First-principles data

DFT-HSE06 predicts that a complex of a Ga monovacancy and the H interstitial in GaSb (gallium(III) antimonide) (lowest-energy configuration for each charge state) (remark: not checked against measurements) has a (-/2-) charge transition level above the VBM of 0.23 eV, a pressure dependence of the (-1/-2) level above E_V, d(E_T − E_V)/dP of -1 meV/GPa and a linear pressure coefficient of E_CBM − ε(-1/-2) of 154 meV/GPa. rev-vdW-DF2 with HSE06 band edges predicts that a C-on-Zn substitution in ordered Mg0.5Zn0.5O in Pmc21 (ordered alloy, chemical potentials referenced to the elemental phases) (remark: not checked against measurements) has a defect formation enthalpy with the Fermi energy at midgap of 2.49 eV and a stable charge state q at midgap E_F of 2 e. DD-r²SCAN predicts that a complex of a substitutional Ga atom and a substitutional S atom in Si (elemental silicon) (lowest-energy configuration for each charge state) has a minimum principal component of the elastic dipole tensor, charge state +1, Fermi level at the valence band maximum (positive for expansion) of 1.4 eV, a middle of the three eigenvalues of the elastic dipole P, charge state q = +1, Fermi level pinned at the VBM, P > 0 for expansion of 1.4 eV and a maximum eigenvalue of the elastic dipole tensor P_ij for q = +1 and E_F = E_VBM (positive = expansive) of 2.0 eV. DFT-HSE06 predicts that an Ir-on-Al substitution in AlN (aluminium nitride) (net spin moment: 1 μB for charge +1, 2 μB for charge 0) (remark: from an extrapolated curve; such barriers missed their lab check, and real ones can be far lower) has a classical electron-capture energy barrier from the crossing of the configuration-coordinate curves, initial charge +1 of 2.31 eV and a classical thermal barrier for hole capture from the 1D configuration-coordinate model, starting charge state 0 of 0.94 eV. r²SCAN on HSE06 geometries gives an In antisite on the P site in InP (indium monophosphide) (charge +1, spin 3/2, about Td symmetry, nucleus: In with 4 In at 2.84 to 2.85 Å, part of the defect and with the most spin) a site spin magnetisation (Voronoi-cell integration) of 0.886 electrons. RPBE//rev-vdW-DF2 predicts that SiHCl3* dissociation to SiCl3* + H* over I-precovered (5.9 nm⁻²), Si-terminated C54-TiSi2(111) (supercell area of 1.36 nm²) (remark: the layer has a lower arrangement that the search missed; the barrier may be too high, as the path starts above the reactants' lowest state; the surface itself rearranges; the layer rearranges into a higher form than its reference, and a lower one may exist; the reactant is unbound in this method, so this means little) has a barrier height from the adsorbed reactant to the transition state of 2.58 eV. rev-vdW-DF2//r²SCAN+rVV10 gives the ligand transfer Cl* + SiI(CH3)3 → I* + SiCl(CH3)3, which hands I to a top Hf atom (originally bonded to 4 O and 3 Cl) on chlorinated (-111) facet of m-HfO2 carrying 9.2 Cl per square nanometre (1.31 nm² supercell) (remark: not checked against measurements; a far lower form of the product probably exists; includes a rearrangement after desorption; includes the strain of a crowded layer) a product desorption energy of -1.48 eV. DD-r²SCAN predicts that a complex of a Cd-on-Ga substitution and a Zn-on-Ga substitution in GaN (gallium mononitride) (lowest-energy configuration for each charge state) (remark: not checked against measurements) has a minimum principal component of the elastic dipole tensor, charge state -1, Fermi level at the valence band maximum (positive for expansion) of 8.1 eV, a middle of the three eigenvalues of the elastic dipole P, charge state q = -1, Fermi level pinned at the VBM, P > 0 for expansion of 14.4 eV and a maximum eigenvalue of the elastic dipole tensor P_ij for q = -1 and E_F = E_VBM (positive = expansive) of 17.5 eV. DFT-PBEsol predicts that Au on Nb's site at the 1/2⟨111⟩ screw dislocation in Nb in Im-3m (Burgers vector 1/2⟨111⟩, line along ⟨111⟩, one defect per 8.5 Å of line) (remark: the same calculation in r2SCAN missed its lab check in other metals; only the best place tried, as it's hardly bound or is repelled) has a dislocation binding energy E_b (E_b > 0 means attraction) of -0.12 eV. HSE06 on r²SCAN geometries predicts that an In atom (bonded to 5 O; to 6 O without the defect; 3.67 Å from the defect) at interstitial H (charge -1; as a hydroxyl; nearest metals In at 2.4 Å, In at 2.5 Å, In at 2.5 Å, In at 2.6 Å and Ga at 3.0 Å) in amorphous ternary oxide containing indium and gallium in a mole ratio of 2 to 1 (remark: such values missed their lab check, which had only other elements; a learned potential made the glass; metals trap two of the electrons, and in HSE06 such forms are almost never as stable as charge +1; includes a lasting rearrangement of the glass) has a ¹¹⁵In nuclear quadrupole coupling constant (C_Q) of 219 MHz. r²SCAN+rVV10 predicts that perovskite BaTiO3 with 1 Mg_Ti and 1 W_Ti substitutions in 8 formula units (lowest-energy configuration found, relaxed to zero stress, space group Cm) (remark: not checked against measurements) has a mean barium–ligand distance of 2.837 Å, a shortest Ba bond length of 2.744 Å, a CN_eff(Ba) of 11.8, a maximum barium offset with respect to its site in the ideal structure of 0.14 Å, a mean titanium–ligand distance of 1.951 Å and a shortest Ti bond length of 1.832 Å. binary-encounter-Bethe (BEB) theory on G0W0 levels//ωB97X-D3(BJ) predicts that gaseous SnMe3Et (name: ethyltrimethyltin) (remark: not checked against measurements) has a total ionization cross section at an incident electron energy of 10 eV of 0.0712 Å², a total ionization cross section at an incident electron energy of 12 eV of 0.982 Å², a total ionization cross section at an incident electron energy of 15 eV of 3.13 Å², a total ionization cross section at an incident electron energy of 20 eV of 8.14 Å², a total ionization cross section at an incident electron energy of 30 eV of 14.9 Å² and a total ionization cross section at an incident electron energy of 50 eV of 19.8 Å².